Computed values

## adsorbed MoF6 on tetragonal MoSi2(112) (Si termination, 19.4 Mo/nm² preadsorbed), supercell area of 1.24 nm²
rev-vdW-DF2 results
remark: this method missed its lab check on clean surfaces; the surface itself rearranges; the layer rearranges into a lower form than its reference; an adsorbed state may be short-lived
energy of adsorption (negative = exothermic): -5.35 eV

## the first intermediate in the aqueous cleavage of the Si-O bond of Si(OH)3-OAl(OH)2(H2O) (a cluster model of a silicate of Al) by water (helped by H3PO4), 3 further explicit waters, etchant at 1 mol/L, associative path; at this point: adduct
ωB97M-V/SMD//B3LYP-D4 results
WBI(Si–O_leaving): 0.76
IAO net charge q(Si) of the central atom: 1.89 e
intrinsic atomic orbital (IAO) charge of the departing oxygen: -1.07 e

## a-InZnO (In:Zn = 1:2), O atom (bonded to 2 In and 2 Zn; 3.01 Å from the defect) at interstitial H (charge +1; as a hydroxyl; nearest metals Zn at 2.4 Å, Zn at 2.6 Å, Zn at 2.6 Å, Zn at 2.6 Å and Zn at 2.7 Å)
HSE06 on r2SCAN geometries results
remark: such values missed their lab check; a learned potential made the glass; the structure isn't a minimum in HSE06
oxygen-17 quadrupolar coupling C_Q: -3.49 MHz

## TiSi2 (space group Fddd), interstitial Cl, most stable site, Cl takes a site of Si and pushes that atom out, Cl next to 5 Ti and 10 Si, host Si displaced off the lattice sites
r2SCAN meta-GGA results
remark: rough, from a coarse k-mesh
trace of the relaxation volume tensor: 21.2 Å3

## isolated neutral Ne–Os atom pair, lowest-energy electronic solution found, classical scattering integral over the repulsive part of the pair potential, energy as ECM
scalar-relativistic ωB97M-V results
remark: not checked against measurements
diffusion cross-section Q⁽¹⁾ at E = 100 eV: 3.34 Å²
diffusion cross-section Q⁽¹⁾ at E = 300 eV: 2.00 Å²
diffusion cross-section Q⁽¹⁾ at E = 1000 eV: 1.05 Å²
diffusion cross-section Q⁽¹⁾ at E = 3000 eV: 0.526 Å²

## free-standing (011) slab of polar orthorhombic (Pca21) ZrO2 with 7 cation layers, polar c axis, bare surfaces
one-shot HSE06 on r2SCAN+rVV10 orbitals and geometries results
remark: this method missed its lab check; it may have no barrier to the lower form; only metastable; the k-mesh can miss a band edge
ionization energy from the bulk VBM at the positive polar surface: 6.17 eV
ionization energy from the bulk VBM at the negative polar surface: 7.80 eV

## reaction MoCp(CO)2(NO)* + H* → Mo(CO)2(NO)* + CpH* on Mo(110)
rev-vdW-DF2 results
remark: this method puts whole depositions too far uphill
ΔE_rxn (species adsorbed separately): 0.87 eV

## wurtzite GaN with substitutional Mg on 6.25% of cations, charge-compensated by N vacancies on 2.08% of the N sublattice, fully relaxed Ga45Mg3N47 supercell, one special quasi-random structure
HSE06 hybrid DFT results
remark: not checked against measurements
static k value perpendicular to the c-axis at fixed strain: 9.19
c-axis static dielectric constant, strain-clamped: 10.32

## polar orthorhombic (Pca21) Hf0.5Zr0.5O2 with Sc on 6.25% of the cation sites and compensating vacancies on 1.56% of the O sites, σ = 0, Hf15Zr15Sc2O63 SQS (one configuration), homogeneous P reversal through P4_2/nmc
r2SCAN+rVV10 results
mean distance moved by the anions relative to the cations: 0.543 Å
path-averaged effective charge of an anion: -1.96 e

## polar orthorhombic (Pca21) HfO2 with Sc on 12.5% of the cation sites and compensating vacancies on 3.12% of the O sites, (001) film with εxx = εyy = +2% in the film plane, one quasirandom Hf28Sc4O62 supercell, monodomain, index 1 for the long axis, index 3 for the polarization direction relative to fluorite
r2SCAN+rVV10 results
remark: not checked against measurements
piezoelectric modulus e33: -1.51 C/m²
piezoelectric modulus e31: -2.25 C/m²
piezoelectric modulus e32: -1.42 C/m²
piezoelectric modulus e15: -0.30 C/m²
piezoelectric modulus e24: 0.45 C/m²

## NH adsorbate on the silicon-terminated (111) face of CoSi2 already covered by 16.1 additional silicon atoms per square nanometer, supercell area of 1.12 nm²
rev-vdW-DF2 results
remark: this method missed its lab check on clean surfaces
ΔEf [NH3(g)/H2(g) reference]: 0.55 eV
change in adsorption energy relative to the clean surface (positive = weaker binding): 0.26 eV

## amorphous multicomponent oxide with In, Ga and Zn cations in a mole ratio of 4:1:1, O atom (bonded to 3 In and 1 Ga; 2.98 Å from the defect) at an O vacancy holding one H (charge +1; as H on metal; the missing O was bonded to 1 In and 2 Ga; nearest metals Ga at 1.8 Å, In at 2.3 Å, Ga at 2.7 Å, In at 3.6 Å and In at 3.6 Å)
HSE06 on r2SCAN geometries results
remark: such values missed their lab check; a learned potential made the glass
oxygen-17 quadrupolar coupling C_Q: -1.42 MHz

## O–P bond scission of PO* to O* + P* over Rh(111)
harmonic transition-state theory on rev-vdW-DF2 results
remark: this method missed its lab check on barriers
log10 k_fwd (s⁻¹) at 200 °C: -1.3
log10 k_fwd (s⁻¹) at 300 °C: 1.1
log10 k_fwd (s⁻¹) at 400 °C: 2.8
log10 of the reverse rate coefficient in s⁻¹ per surface site at 300 °C, for unit coverages of the reacting species: 3.2

## Ru(0001), with a quarter layer of O in hcp hollows (2×2), C atom (bonded to 3 H and O; one of 4 alike) of intact adsorbed Hf(OMe)4, coverage 0.99 per nm²
r2SCAN ΔSCF on r2SCAN+rVV10 geometries results
remark: its lab check passed, but had no case like this
C 1s binding energy (referenced to the Fermi level, calibrated to one measured line): 285.84 eV

## the gas-phase reaction Mo((CH3)3CN)2Cl2 → Mo((CH3)3CN)2Cl + Cl
a collision-limit estimate on r2SCAN-D4//PBE0-D3(BJ) with Lindemann falloff results
remark: not checked against measurements
log10 of the upper-bound rate coefficient in s⁻¹ (300 °C, 100 Pa N2 buffer gas): -20.6

## Si30C10O55H30 model of organosilicate glass (SiCOH) with a methyl-to-silicon ratio of 1:3, one Xe atom, energetically preferred site in one glass model, centered 3.11 Å from the nearest atom of the unperturbed network, closest approach Xe–H at 3.24 Å
PBE0-D3(BJ) on r2SCAN+rVV10 geometries results
remark: not checked against measurements; the glass is a bond-switching model
solution energy E_sol (gas-phase reference, negative = bound): -0.45 eV